Computed values

rev-vdW-DF2 gives the reaction Sc(Me-amd)Cp2* → Sc(CH3NC(CH3)NCH2)Cp2* + H* on Al/Sc-terminated Al3Sc(111) precovered with 6.9 CH3 per nm² (2.03 nm² cell, Me-amd: N,N'-dimethylacetamidinate) (remark: this method missed its lab check on clean surfaces' barriers; it binds differently on the clean surface) a difference in gas-referenced transition-state energy between the covered and clean surfaces (covered − clean) of 1.07 eV.

r2SCAN on HSE06 geometries gives In on Ga's site next to Li on Ga's site in beta-Ga2O3 (C2/m) (charge -1, spin 1/2, on the Ga site with 4 O at a mean 1.84 Å and the Ga site with 6 O at a mean 2.00 Å, about C1 symmetry, nucleus: Ga with 4 O at 1.78 to 1.88 Å, 3.23 Å from the atom with the most spin) (remark: the sign means little, as η is near 1) a C<sub>Q</sub>(⁶⁹Ga) of 22.3 MHz.

transition-state theory on HSE06-D3(BJ)//r2SCAN+rVV10 gives the reaction PH2C(CH3)3(g) → PHC(CH3)3* + H* (dissociative adsorption; PHC(CH3)3 goes to the Ga atom and H to the P atom) at two bonded surface atoms (bare Ga and bare P) on bare GaP(110) (1.25 nm² cell) (remark: r2SCAN+rVV10 missed its lab check on barriers) a common logarithm of the rate coefficient in s⁻¹ for reaction from the adsorbed state at T = 400 °C of 3.2, a common logarithm of the rate coefficient in s⁻¹ for reaction from the adsorbed state at T = 550 °C of 5.0 and a common logarithm of the rate coefficient in s⁻¹ for reaction from the adsorbed state at T = 700 °C of 6.3.

HISS + one-dimensional multiphonon theory with HSE06 coupling predicts that a defect pair of the silicon vacancy and a phosphorus substitutional on germanium in zinc-blende SiGe (F-43m) (an ordered alloy, net spin 1 μB at charge 0 and 2 μB at charge -1) (remark: the spin is unsure; the carrier changes its orbital on the way; other routes probably dominate; such values missed their lab check badly, and real capture can be far faster) has a direct multiphonon electron capture cross-section at 300 K, charge state 0 of 3.1e-22 cm².

RPBE//rev-vdW-DF2 predicts that the reaction SiH2Cl2* → SiH2Cl* + Cl* on Sc/Si-terminated ScSi(010) (axes c < a < b) (remark: not checked against measurements) has a reaction energy relative to isolated adsorbed species, without coadsorbate interactions of -0.76 eV.

RPBE//r2SCAN+rVV10 predicts that the reaction Al(N2H4)* + N2H4(g) → Al(N2H4)2* at a top Al atom (originally bonded to 3 F and 3 O) on fluorinated α-Al<sub>2</sub>O<sub>3</sub>(0001), θ(F) = 10.2 nm⁻² (in a rebuilt form of the surface, 1.37 nm² cell) (remark: not checked against measurements; a state may be metastable; the surface has many rebuilt forms, and lower ones may exist) has a ligand uptake energy (negative = exothermic) of -0.66 eV.

r2SCAN+rVV10 predicts that 6L WS<sub>2</sub> with layer sequence AbA–BcB–CaC–BcB–CaC–AbA (bottom to top) (sites lettered from the bottom, anions in capitals) (remark: not checked against measurements) has a binding energy per pair of adjacent layers of 22.39 meV Å⁻².

r2SCAN predicts that Ni substituting for Si at the (113) twin boundary in C54 TiSi2 (2.79 solute atoms per nm², with a the shortest axis and c the longest) (remark: the solute changed the boundary's structure) has a shortest nickel-silicon distance of 2.26 angstrom, a shortest nickel-titanium distance of 2.63 angstrom, a Bader partial charge on the Ni solute of -0.95 e and an expansion normal to the boundary relative to the clean boundary of -0.17 angstrom.

r2SCAN gives a defect pair of a strontium substitutional on hafnium and a nitrogen substitutional on oxygen in ZrHfO<sub>4</sub> (Pc) (polar orthorhombic phase, Hf and Zr in alternate (001) planes, charge +2, at a 3-fold site of O, C1 symmetry, local vibrational mode: the highest of 2) (remark: its lab check passed, but had no case like this) a ν<sub>harm</sub>(¹⁵N) − ν<sub>harm</sub>(¹⁴N) for isotopic substitution of the defect N of -22.3 cm^-1.

r2SCAN+rVV10 gives the etch step (*N)2SiF2 + CHF3(g) → (*N)SiF3 + *N(CHF2) (CHF3 breaking the Si-N back bond; once the site has reacted with 1 HF; the site also has a dative bond to *NH2) on β-Si<sub>3</sub>N<sub>4</sub>(0001) (F: 6.0 nm⁻², NH: 6.0 nm⁻²) (1.50 nm² cell) (remark: this method missed its lab check on barriers) an activation energy from the adsorbed state of 2.65 eV, a ΔE‡ measured from the separated reactants of 2.33 eV, an E<sub>a</sub> (reverse) of 2.18 eV and an effective activation energy E<sub>a</sub>,eff (greatest rise from any state to any later state) of 2.65 eV.

dielectric-dependent range-separated hybrid r2SCAN gives Sn on B's site beside O on N's site in free-standing monolayer h-BN a lowest-energy charge state for a mid-gap Fermi level of 0.00 e, a stable charge state, max. of 1 e and a most negative thermodynamically stable charge of -1 e.

ωB97M-V/SMD//B3LYP-D4 predicts that NH<sub>2</sub>O⁻ attack on Si(OH)<sub>3</sub>-H in water leading to Si–H cleavage (3 further explicit waters, etchant at 1 mol/L, associative path) (remark: this method missed its lab check) has an electronic energy change on forming the reactant complex from the isolated reactants of -90.8 kJ mol⁻¹, an electronic energy of the first transition state (Si-O bond formation) relative to the separated reactants of -53.6 kJ mol⁻¹, an E<sub>el</sub>(INT1, adduct) − E<sub>el</sub>(separated reactants) of -72.3 kJ mol⁻¹, an electronic energy change from the isolated reactants to transition state 2 (Si-H bond dissociation) of -14.5 kJ mol⁻¹, a ΔE<sub>elec</sub> of INT2 (bond broken, new group on the center) vs. separated reactants of -42.4 kJ mol⁻¹ and an electronic energy of TS3 (H transfer) relative to the separated reactants of -41.9 kJ mol⁻¹.

HSE06 on r2SCAN geometries predicts that a Zn atom (bonded to 4 O; 3.48 Å from the defect) at an O vacancy (charge +2; the missing O was bonded to 3 In; nearest metals In at 2.3 Å, In at 2.4 Å, In at 2.5 Å, Zn at 3.2 Å and In at 3.4 Å) in amorphous In-Ga-Zn oxide (In:Ga:Zn = 2:1:2) (remark: such values missed their lab check; a learned potential made the glass; includes a lasting rearrangement of the glass) has a ⁶⁷Zn C_Q of -19.6 MHz.

PBEsol gives an isolated Fe atom adsorbed at the B-type ledge of Pd(111) (triangular microfacet geometry) (remark: the adatom is metastable, as it's lower once it enters or rearranges the surface) a relative energy of the lower-edge step site (terrace = 0) of -0.906 eV.

harmonic transition-state theory on rev-vdW-DF2 gives the reaction NH3* → NH2* + H* on Rh(111) precovered with 11.9 F per nm² (1.01 nm² cell) (remark: this method missed its lab check on clean surfaces' barriers; any barrier to entering the layer is left out) a log10 γ (reaction probability per gas-phase collision with the surface, no blocking by the layer, 300 °C) of -5.9.

r2SCAN with semicore states gives a Zn atom (bonded to 4 O at 1.92 to 2.02 Å) in amorphous Ga-Zn-O with Ga:Zn = 1:2 (defect-free, quenched sample 6) (remark: such values missed their lab check; a learned potential made the glass) a ⁶⁷Zn C_Q of 17.5 MHz.